crystal & space group & functional & result \\
\hline
Ti4CoCu8Al3 & P4/mmm & PET-OMat-S (machine-learned potential) & arithmetic mean of the Voigt and Reuss shear moduli 37.63 GPa; Hill-averaged Young's modulus 102.7 GPa; elastic constant C11 133.6 GPa; elastic constant C12 120.8 GPa; elastic constant C13 122.5 GPa; elastic constant C33 145.6 GPa \\
Ge4SSeTe2 & No. 123 & SevenNet-l3i5 (machine-learned potential) & elastic constant C44 19.41 GPa; ν_VRH 0.250; polycrystalline longitudinal elastic wave velocity vl 4.143 km/s; polycrystalline shear wave velocity 2.392 km/s; Debye temperature from elastic constants 272.2 K \\
NbWS3Se & No. 156 & HSE06+D3(BJ) & heat of formation -1.03 eV atom⁻¹ \\
CsMg3CdP3 & No. 25 & EV93 & orientationally averaged electronic relative permittivity εr,∞ 6.498; static refractive index n(0) averaged over directions 2.549 \\